Calculated properties

Crystal & Space group & Case & Method & Work function Φ [eV] \\
\hline
lanthanum silver copper germanide LaAgCuGe2 & I-4m2 & (100) slab, 4.3 Å slab & DFT (LDA) & 4.04 \\